Calculated properties

LDA gives Ca$_6$PtAg (Amm2) a density of states N(E) averaged over approximately E$_F$ ± 0.2 eV of 0.792 states/eV per atom.
vdW-DF2 predicts that SnSe2 (I-42d) (remark: doubtful: it relaxed to a cell whose proportions differ from the given one's by over 8%) has a lowest Γ-point phonon frequency excluding acoustic modes (imaginary reported as negative) of 28.16 cm⁻¹.
r2SCAN-L gives CuAgCdSnS$_2$Se$_2$ (P1) an atomic volume of 24.7 Å³/atom.
PBEsol+SOC gives CaMgS$_2$ (P4/mmm) (remark: without LO-TO splitting) a highest-frequency Γ mode without LO–TO splitting of 322 cm⁻¹.
r2SCAN+SOC gives BeCu2PbSe4 (I-42m) (on the lattice of BeCu2GeSe4) a density of states N(E) averaged over approximately E$_F$ ± 0.2 eV of 0.261 states/eV per atom.
PBEsol predicts that K$_3$La$_3$S$_3$Te$_2$Se (Cm) has a lowest Γ-point phonon frequency excluding acoustic modes (imaginary reported as negative) of 60.61 cm⁻¹, a one-third of the trace of the high-frequency dielectric tensor of 5.617 and a n$_{avg}$ (long-wavelength limit, mean over directions) of 2.370.
r2SCAN predicts that Ga$_6$NP$_2$As$_3$ (P3m1) (remark: without LO-TO splitting) has a highest-frequency Γ mode without LO–TO splitting of 588 cm⁻¹.
PBEsol predicts that InPt$_2$Si$_2$ (C2/m) (remark: without LO-TO splitting) has a highest-frequency Γ mode without LO–TO splitting of 416 cm⁻¹.